Calculated properties

Q: What does r2SCAN+rVV10 give for 1,2,4-triazole adsorbed on Si(100)-(2×1), with one OH and one H on each dimer, and every OH on the same side of the row (coverage 0.85 per nm², intact)?
A: The deformation energy of the surface is 0.16 eV, the deformation energy of the adsorbate is 0.03 eV, the interaction energy of the deformed adsorbate and surface is -1.02 eV and the nonlocal dispersion term of the adsorption energy is -0.20 eV.

Q: What does r2SCAN+rVV10 give for the etch step *Zr + *OH + HF(g) + NH3(g) → *Zr-F + H2O(g) + NH3(g) (HF turning OH into H2O, with NH3 as the proton's relay) on hydroxylated m-ZrO2 (-111) surface, bridging OH density 4.5 nm⁻² (1.33 nm² cell)?
A: The zero-point correction to the co-adsorption energy of both molecules before reaction is 0.20 eV and the zero-point correction to the reaction energy (from the separated reactants to the separated products) is -0.01 eV.

Q: What does r2SCAN meta-GGA give for an O atom (bonded to 3 Ga; 3.35 Å from the defect) at interstitial H (charge +1; as a hydroxyl; nearest metals In at 2.5 Å, Ga at 2.5 Å, In at 2.6 Å, Ga at 3.0 Å and Ga at 3.0 Å) in amorphous multicomponent oxide with In, Ga and Zn cations in a mole ratio of 1:2:1 (remark: not checked against measurements; a learned potential made the glass; includes a lasting rearrangement of the glass; without the cell's charged background, about 0.2 eV higher per unit of positive charge; with the core hole its sign may differ)?
A: The initial-state O 1s binding-energy shift (relative to its element's mean in the defect-free film) is 0.68 eV and the initial-state O 1s binding-energy shift (relative to the same atom without the defect) is 0.35 eV.

Task: estimate the harmonic transition-state theory on rev-vdW-DF2 result for the reaction CHNH2* → NH2* + CH* on Si-terminated TaSi2(10-12) (remark: this method missed its lab check on barriers).
Answer: log10 of the backward rate constant in s⁻¹ (300 °C, per site at unit coverages) -6.4

Task: estimate the transition-state theory on rev-vdW-DF2//r2SCAN+rVV10 result for the reaction [C4H10N]H* + HfCp(NMe2)3 → [C4H10N]Hf(C5H5)(NMe2)2* + HNMe2 (HfCp(NMe2)3 = (cyclopentadienyl)tris(dimethylamido)hafnium) at a full inhibitor layer of butylamine (bound by BuNH2 → C4H11N*; 1.7 per nm²), less one molecule per cell, on amorphous Si3N4 with 4.3 NH2 and 4.3 NH per nm² (1.16 nm² cell, gas at 10 Pa) (remark: not checked against measurements; its edge-sharing tetrahedra may be unusually reactive; one patch of a glass that a learned potential made; the slab has a lower form; with estimated vibrations).
Answer: Arrhenius activation energy of the reaction from the adsorbed state (250 °C) 0.64 eV, log10 of the rate constant of the reaction from the adsorbed state in s⁻¹ (250 °C) 5.6 and log10 of the reaction probability per collision (250 °C) -4.7

Q: What does LAK on r2SCAN geometries give for a Ga atom (bonded to 5 O; 3.88 Å from the defect) at an O vacancy holding two H (charge 0; as two H on metals; the missing O was bonded to 3 Zn; nearest metals Zn at 1.6 Å, Zn at 2.1 Å, Zn at 2.3 Å, Zn at 3.1 Å and In at 3.7 Å) in a-InGaZnO4 (cooling rate 270 K/ps) (remark: such values missed their lab check; a learned potential made the glass)?
A: The quadrupole coupling C_Q of ⁷¹Ga is 9.5 MHz.

Task: estimate the r2SCAN-D4//ωB97X-D3(BJ) result for the reaction BCl3(PH3)(g) + e⁻ → BCl2(PH3)⁺(g) + Cl(g) + 2e⁻ (remark: not checked against measurements).
Answer: thermochemical threshold energy at 0 K 10.57 eV

Task: estimate the ωB97X-D3(BJ) result for gaseous CH2ClCH2Cl⁺ (doublet, cation of: 1,2-dichloroethane).
Answer: Hirshfeld charge on each Cl atom 0.29 e, Hirshfeld charge on each CH2 group 0.21 e, Hirshfeld spin population on each Cl atom 0.49 and Hirshfeld spin population on each CH2 group 0.01

Q: What does r2SCAN+rVV10 give for a lone Pt adatom at an A-type step edge on the Pt(111) surface (remark: the slab's magnetism may be an artefact)?
A: The energy at the step's foot relative to the terrace is -1.145 eV.

Task: estimate the optB88-vdW//rev-vdW-DF2 result for the reaction Ru(tmm)(CO)3* → Ru(CO)3* + tmm* on Ru(0001) precovered with 10.1 H per nm² (1.59 nm² cell, tmm: trimethylenemethane) (remark: the same calculation in rev-vdW-DF2 missed its lab check on clean surfaces' barriers; the search may have missed a lower arrangement of the layer; DFT didn't follow the whole path).
Answer: energy of the transition state relative to the gas-phase reactant -2.04 eV

Task: estimate the HSE06 on r2SCAN geometries result for an O atom (neighbours In at 2.11 Å (which has 4 O), In at 2.14 Å (5 O), In at 2.29 Å (6 O), In at 2.37 Å (6 O); 2.54 Å from the defect) at an O vacancy (charge +1; the missing O was bonded to 4 In; nearest metals In at 2.2 Å, In at 2.3 Å, In at 2.5 Å, In at 2.7 Å and Ga at 3.3 Å) in amorphous multicomponent oxide with In, Ga and Zn cations in a mole ratio of 4:1:1 (remark: a learned potential made the glass; it may ionize in a larger cell; this form is never the stable one in HSE06).
Answer: net s spin on the atom (in its PAW sphere) 0.008 electrons and net p spin on the atom (in its PAW sphere) 0.045 electrons

Q: What does r2SCAN meta-GGA give for Lu-doped wurtzite AlN with Lu on 16.7% of cation sites ((0001) film at 0% biaxial strain, one quasi-random Al40Lu8N48 cell) (remark: not checked against measurements)?
A: The static permittivity perpendicular to c (at fixed strain) is 8.61 and the static permittivity along c (at fixed strain) is 10.72.

Q: What does DFT-LDA give for rutile TiO2 with 1 Al for Ti and 1 Cl for O in 8 formula units (lowest arrangement found, stress-free, space group Cm, the ideal rutile cell's axes a ≤ b, single domain at 0 K and fixed strain) (remark: the same calculation in r2SCAN+rVV10 missed its lab check; the cell is polar, so this may be a frozen ferroelectric's response; undoped rutile TiO2 comes out much too soft)?
A: The mean static permittivity is 79.1, the static permittivity along a is 71.0, the static permittivity along b is 71.0 and the static permittivity along c is 95.3.

Q: What does ωB97M-V//ωB97X-D3(BJ) give for gaseous CaS (name: calcium monosulfide) (remark: not checked against measurements)?
A: The vertical ionization energy is 6.81 eV, the adiabatic ionization energy is 6.60 eV, the vertical electron affinity is 1.20 eV, the adiabatic electron affinity is 1.31 eV and the anion vertical detachment energy is 1.34 eV.

Q: What does r2SCAN meta-GGA give for zincblende Al0.67Sc0.33N with 2.08% La cation substitution (stress-free, one quasi-random Al31Sc16LaN48 cell) (remark: not checked against measurements)?
A: The lattice constant a is 4.562 Å.

Task: estimate the optB88-vdW//r2SCAN+rVV10 result for the reaction CoCp(CO)2 → Co(C5H5)(CO)* + CO* (CoCp(CO)2 = dicarbonyl(cyclopentadienyl)cobalt) on bare W(110) (1.13 nm² cell) (remark: not checked against measurements).
Answer: reaction energy (from the separated reactants to the adsorbed products, with the surface annealed) -4.57 eV

Q: What does transition-state theory on optB88-vdW//r2SCAN+rVV10 give for MoO2Cl2 adsorbed on a full inhibitor layer of butylamine (bound by BuNH2 + OH* → C4H10N* + H2O; 3.6 per nm²), less one molecule per cell, on amorphous Al2O3 with 7.2 OH per nm² (1.11 nm² cell, gas at 10 Pa) (remark: not checked against measurements; one patch of a glass that a learned potential made; the slab has a lower form; with estimated vibrations)?
A: The log10 of the equilibrium fractional coverage by the intact molecule, ignoring reactions (400 °C) is -4.5.

Task: estimate the PBE0-D3(BJ) result for the gas-phase reaction ZnEtCl → ZnEt + Cl.
Answer: Zn-Cl distance to the leaving ligand in the reactant 2.094 Å, total Wiberg-Mayer bond order to the leaving ligand 0.41, relaxed force constant of the bond that breaks 240 N/m, Bader charge on the leaving ligand in the reactant -0.61 e and electronic dissociation energy to unrelaxed fragments 459 kJ/mol

Q: What does r2SCAN meta-GGA give for the H-S pair (interstitial H and S on Cu's site) in Cu (copper) (Fm-3m, cubic) (108-site supercell) (remark: not checked against measurements)?
A: The binding energy (of the most stable configuration found, positive if they attract) is 0.022 eV.

Q: What does r2SCAN ΔSCF on r2SCAN+rVV10 geometries give for an N atom (bonded to 3 O) of gaseous nitric acid (HNO3) (isolated molecule)?
A: The core-level N 1s binding energy (from the vacuum level, calibrated to one measured line) is 414.41 eV, the core-level N 1s binding-energy shift (relative to N bonded to 3 H in gaseous NH3) is 8.89 eV, the initial-state part of the N 1s shift (relative to N bonded to 3 H in gaseous NH3) is 9.18 eV and the final-state (screening) part of the N 1s shift (relative to N bonded to 3 H in gaseous NH3) is -0.29 eV.

Task: estimate the harmonic transition-state theory on RPBE//rev-vdW-DF2 result for C2H4* → CH2CH* + H* on N/Ti-terminated TiN(100).
Answer: log10 of the backward rate constant in s⁻¹ (300 °C, per site at unit coverages) 7.5 and log10 of the reaction probability per collision from the gas (300 °C) -15.8

Q: What does ωB97X-D3(BJ) give for gaseous Si(O)HMe (name: hydrido(methyl)oxosilicon)?
A: The Si-O distance is 1.517 Å, the Si-H distance (center to ligand) is 1.485 Å, the Si-C distance is 1.849 Å, the C-Si-H angle is 111 degrees, the C-Si-O angle is 126 degrees and the H-Si-O angle is 122 degrees.

Q: What does TASK on r2SCAN geometries give for cubic SiC (3C, F-43m) with 6.25% of the silicon atoms replaced by germanium (3.0×10²¹ cm⁻³) (periodic array of neutral dopants, at the undoped r2SCAN lattice, no spin-orbit coupling) (remark: the same calculation in HSE06 missed its lab check)?
A: The calculated change in the band gap on doping (between the host-like band edges) is 0.028 eV.

Task: estimate the a collision-limit estimate on CCSD(T)//PBE0-D3(BJ) result for the gas-phase reaction TiMe(NMe2)3 → TiMe(NMe2)2 + NMe2 (remark: not checked against measurements).
Answer: log10 of an upper bound on the high-pressure rate constant in s⁻¹ (200 °C) -19.0, log10 of an upper bound on the high-pressure rate constant in s⁻¹ (300 °C) -12.0 and log10 of an upper bound on the high-pressure rate constant in s⁻¹ (400 °C) -7.2